amorphous SiO2 with 4.1 F per nm², etch step (*O)3SiF + CHF3(g) → (*O)2SiF2 + *OCHF2 (CHF3 breaking the Si-O back bond), at the Si that starts bonded to F at 1.56, O at 1.61, O at 1.62 and O at 1.64 Å, whose 1.64 Å bond breaks, 1.45 nm² cell by r²SCAN+rVV10 (remark: this method missed its lab check on barriers; a lower path may exist; one patch of a glass that a learned potential made; one site of one small amorphous model; the surface is metastable, as it has a lower form) -> activation energy from the adsorbed state 2.85 eV, relative TS energy (separated reactants = 0) 2.45 eV, reverse barrier height 3.80 eV, overall forward barrier (maximum energy rise between any two states in reaction order) 2.85 eV
hydrogen-passivated germanium (111) surface, reaction Ga(CH3)3(g) + H* → Ga(CH3)2* + CH4(g) (exchange with a surface group; the two bonds swap partners) at a surface Ge atom, periodic surface cell, 1.25 nm² by ωB97M-V//r²SCAN+rVV10 (remark: not checked against measurements) -> activation energy from the adsorbed state 1.25 eV, saddle-point energy relative to the separated reactants 0.84 eV, E_b,rev referenced to the adsorbed products 2.09 eV, overall energy barrier including desorption (largest rise from any state to a later one) 1.25 eV